We ran r2SCAN on rhombohedral Al4RhNi2 [R-3m] (on the lattice of Ir2RhAl4) and found that its average nearest-neighbor distance is 2.524 Å and its average distance from the Ni site to its 11 nearest neighbors is 2.661 Å. When Sr2Ti2Sb2OF2 [I4/mmm] (+2% biaxial strain in the (001) plane, other dimensions held) is calculated with r2SCAN, the average nearest-neighbor distance is 2.458 Å, the minimum first-shell distance around F is 2.512 Å and the maximum first-shell F–neighbour separation r_max is 2.512 Å. When cubic InFe3 [Fm-3m] is calculated with PBEsol, the average nearest-neighbor distance is 2.572 Å, the a-axis lattice constant is 5.941 Å and the average distance from the In site to its 8 nearest neighbors is 2.572 Å. We ran r2SCAN on trigonal Pd2CoTi2Si4 [P-3m1] (+1.6% uniaxial strain along [11-20], other dimensions held) and found that its average nearest-neighbor distance is 2.420 Å, its minimum first-shell distance around Ti is 2.349 Å and its maximum first-shell Ti–neighbour separation r_max is 2.537 Å. We ran r2SCAN on triclinic Pd3HfTe2Se6 [P1] (on the lattice of PtPd3Te2Se6) and found that its average nearest-neighbor distance is 2.554 Å and its average distance from the Hf site to its 6 nearest neighbors is 2.698 Å. We ran HSE06 on orthorhombic ZnMgS2 [Pmc2_1] (-3.6% uniaxial strain along [010], other dimensions held) and found that its average nearest-neighbor distance is 2.345 Å, its minimum first-shell distance around S is 2.319 Å and its maximum first-shell S–neighbour separation r_max is 2.425 Å. We ran r2SCAN on monoclinic TaLaBa2O6 [P2_1/c] (+6.75% shear strain between [001] and [010]) and found that its average nearest-neighbor distance is 2.180 Å, its minimum first-shell distance around Ta is 1.991 Å and its maximum first-shell Ta–neighbour separation r_max is 2.025 Å. When tetragonal Ga4CoMn3Y2 [P-4m2] (on the lattice of Y2Mn3CoSi4) is calculated with r2SCAN, the average nearest-neighbor distance is 2.501 Å and the average distance from the Ga site to its 5 nearest neighbors is 2.387 Å. We ran r2SCAN on trigonal TiTa2VN4 [P3m1] (on the lattice of VRu2TiN4) and found that its average nearest-neighbor distance is 2.127 Å and its Ta-site bond distance averaged over the first neighbor shell is 2.197 Å. When rhombohedral AlCr2ScO6 [R3] (+1.6% uniaxial strain along [0001], other dimensions held) is calculated with PBEsol, the average nearest-neighbor distance is 1.945 Å, the minimum first-shell distance around Sc is 2.034 Å and the maximum first-shell Sc–neighbour separation r_max is 2.198 Å. We ran r2SCAN on trigonal TiV2Si2C5 [P3m1] (on the lattice of W2TiSi2C5) and found that its average nearest-neighbor distance is 1.945 Å and its average distance from the V site to its 4 nearest neighbors is 1.996 Å. We ran PBEsol on rhombohedral FeMnF6 [R-3] (on the lattice of MnNiF6) and found that its average nearest-neighbor distance is 1.846 Å and its average distance from the Fe site to its 6 nearest neighbors is 1.954 Å. When tetragonal Fe4ZrHf3 [P4/mmm] (+2.25% shear strain between [110] and [001]) is calculated with r2SCAN, the average nearest-neighbor distance is 2.674 Å, the minimum first-shell distance around Zr is 2.693 Å and the maximum first-shell Zr–neighbour separation r_max is 2.758 Å. We ran HSE06 on Lu2Si2O7 [C2/m] (+3.38% shear strain between [001] and [010]) and found that its average nearest-neighbor distance is 1.729 Å, its minimum first-shell distance around Si is 1.623 Å and its maximum first-shell Si–neighbour separation r_max is 1.634 Å. We ran r2SCAN on monoclinic GaLi3H6 [C2/m] (remark: doubtful) and found that its average nearest-neighbor distance is 1.794 Å, its a-axis lattice constant is 8.521 Å, its unit-cell parameter b is 5.005 Å, its c is 4.704 Å and its average distance from the Ga site to its 6 nearest neighbors is 1.752 Å. We ran r2SCAN on NbRu2Cu [P4/mmm] (on the lattice of NbRu2Pt) and found that its average nearest-neighbor distance is 2.748 Å and its average distance from the Cu site to its 12 nearest neighbors is 2.756 Å.